Computed values

[non-SCC DFTB (tight binding)] β-silicon nitride, -1.2% (0001) biaxial strain: E_strain = 5.910 meV/atom, average in-plane normal stress (+ tensile, − compressive) = -7.645 GPa
[DFT-PBEsol] thallium iodide, free-standing 2D crystal, +3% in-plane biaxial strain: E_strain = 9.219 meV/atom, mean in-plane 2D stress (positive = tensile) = 0.820 N/m
[DFT-PBEsol] Sn2GeSi5 [Pm], +1.5% biaxial strain in the (100) plane: E_strain = 5.166 meV/atom, average in-plane normal stress (+ tensile, − compressive) = 2.167 GPa
[PET-OMat-S (machine-learned potential)] Nb2VN3 [C2/m], +3% (001) biaxial strain: E_strain = 29.49 meV/atom, average in-plane normal stress (+ tensile, − compressive) = 14.75 GPa
[GFN1-xTB (tight binding)] Ge7Si [Cmm2], +1% (001) biaxial strain: E_strain = 1.803 meV/atom, average in-plane normal stress (+ tensile, − compressive) = 1.163 GPa
[DFT-r2SCAN] HfWTi2Si4 [Pm], +3% (010) biaxial strain (remark: doubtful): E_strain = 21.09 meV/atom
[GFN1-xTB (tight binding)] Sn5Ge11 [Pmm2], -1.5% biaxial strain in the (010) plane: E_strain = 3.653 meV/atom, average in-plane normal stress (+ tensile, − compressive) = -1.482 GPa
[MACE-MPA-0 (machine-learned potential)] sphalerite (zinc sulfide), uniaxially strained by +2% along [111], zero transverse strain: E_strain = 3.274 meV/atom, uniaxial tensile stress (negative in compression) = 2.558 GPa
[PET-OMat-S (machine-learned potential)] CrGeTe2 [Pnnm], -0.8% biaxial strain in the (001) plane: E_strain = 0.809 meV/atom, average in-plane normal stress (+ tensile, − compressive) = -0.556 GPa
[MACE-MPA-0+D3(BJ) (machine-learned potential)] In3GaSe4 [P3m1], uniaxially strained by -1.5% along [1-100]: E_strain = 1.220 meV/atom, uniaxial tensile stress (negative in compression) = -0.897 GPa
[PET-OMAD-S (machine-learned potential)] Sb2Pb2O7 [Fd-3m], uniaxially strained by +2% along [110], zero transverse strain: E_strain = 3.809 meV/atom, uniaxial tensile stress (negative in compression) = 4.233 GPa
[PET-OMat-S (machine-learned potential)] Mg3CdTe4 [P-43m], +1.12% shear strain between [001] and [110]: E_strain = 0.211 meV/atom, σ_shear = 0.175 GPa
[PET-OMat-S (machine-learned potential)] FeCo2Sn3 [Cmmm], uniaxially strained by -0.5% along [100]: E_strain = 0.134 meV/atom, uniaxial tensile stress (negative in compression) = -0.491 GPa
[MACE-MPA-0 (machine-learned potential)] rutile SnO2 [P42/mnm], -1.5% uniaxial strain along [001]: E_strain = 2.368 meV/atom, uniaxial tensile stress (negative in compression) = -4.054 GPa
[DFT-PBEsol] Sn3C2Ge [P6_3mc], +3% (11-20) biaxial strain (remark: doubtful): E_strain = 16.60 meV/atom
[SevenNet-l3i5 (machine-learned potential)] SrCdZnAs2 [P3m1], +2% biaxial strain in the (0001) plane: E_strain = 4.990 meV/atom, average in-plane normal stress (+ tensile, − compressive) = 1.553 GPa
[WC] Sr2ZrVO6 [P4/mmm], +3% (001) biaxial strain (remark: doubtful: it includes the strain energy of another functional's geometry): E_strain = 42.40 meV/atom
[PET-OMAD-S (machine-learned potential)] reidite (zirconium silicate), +2% (100) biaxial strain: E_strain = 8.740 meV/atom, average in-plane normal stress (+ tensile, − compressive) = 6.930 GPa
[PBEsol+D3] In4As3Sb [Amm2], -3% (001) biaxial strain: E_strain = 12.17 meV/atom, average in-plane normal stress (+ tensile, − compressive) = -2.261 GPa
[PET-OMat-S (machine-learned potential)] β-molybdenum disilicide [P6_222], +3% (0001) biaxial strain: E_strain = 24.23 meV/atom, average in-plane normal stress (+ tensile, − compressive) = 8.872 GPa
[GFN1-xTB (tight binding)] GaAlPAs [Pmm2], under biaxial strain of +1% in the (001) plane, other dimensions fixed: E_strain = 1.946 meV/atom, average in-plane normal stress (+ tensile, − compressive) = 1.277 GPa
[MACE-MPA-0 (machine-learned potential)] Sb2SSeTe, free-standing 2D crystal, +1.5% in-plane biaxial strain: E_strain = 2.707 meV/atom, mean in-plane 2D stress (positive = tensile) = 0.946 N/m
[GFN1-xTB (tight binding)] zinc-blende SiGe, +0.8% (001) biaxial strain: E_strain = 1.062 meV/atom, average in-plane normal stress (+ tensile, − compressive) = 0.910 GPa
[MACE-MPA-0 (machine-learned potential)] In3GaPSb3 [Pmm2], +0.75% (001) biaxial strain: E_strain = 0.612 meV/atom, average in-plane normal stress (+ tensile, − compressive) = 0.408 GPa
[MEAM (force field)] L10 NiCu [P4/mmm], uniaxially strained by -0.5% along [110]: E_strain = 0.096 meV/atom, uniaxial tensile stress (negative in compression) = -0.540 GPa
[BLYP+D3(BJ)] moschelite (mercurous iodide), uniaxially strained by -0.75% along [100]: E_strain = 0.092 meV/atom, uniaxial tensile stress (negative in compression) = -0.137 GPa
[PET-MAD-S 1.6+D3(BJ) (machine-learned potential)] Li4SrN2 [I4_1/amd], under biaxial strain of -1.5% in the (001) plane, other dimensions fixed: E_strain = 2.724 meV/atom, average in-plane normal stress (+ tensile, − compressive) = -2.218 GPa
[PET-MAD-S 1.6+D3(BJ) (machine-learned potential)] ScAlN2 [P4/mmm], +1.5% (100) biaxial strain: E_strain = 7.341 meV/atom, average in-plane normal stress (+ tensile, − compressive) = 7.801 GPa
[Stillinger-Weber (force field)] CdHgSeTe [P3m1], -1% (0001) biaxial strain: E_strain = 1.673 meV/atom, average in-plane normal stress (+ tensile, − compressive) = -0.866 GPa
[DFT-PBEsol] Mg3PAs [Pmm2], +2% biaxial strain in the (001) plane: E_strain = 6.196 meV/atom, average in-plane normal stress (+ tensile, − compressive) = 2.138 GPa
[DFT-PBEsol] HfTi3O8 [C2/m], +1.2% (001) biaxial strain: E_strain = 3.107 meV/atom, average in-plane normal stress (+ tensile, − compressive) = 3.855 GPa
[SevenNet-0 (machine-learned potential)] Ga3AlAs4 [P3m1], +1% (0001) biaxial strain: E_strain = 1.751 meV/atom, average in-plane normal stress (+ tensile, − compressive) = 1.159 GPa